Simulation summary

We ran rev-vdW-DF2 on cyclo[C(CH2)CCCHCH] adsorbed on Sc/Si-terminated ScSi(010) (axes c < a < b) and found that its shortest C-Sc distance (adsorbate C, surface Sc) is 2.32 Å, its shortest C-Si distance (adsorbate C, surface Si) is 1.94 Å and its maximum C-C bond length within the adsorbate is 1.47 Å.